First-principles data

Crystal; Functional; Intergranular segregation free energy [eV]; E_seg,min [eV]; Solute-induced volume change ΔV per solute atom [Å^3]
Cl impurity in Cu at T = 600 K; DFT (r2SCAN); -1.08; -1.34; 8.57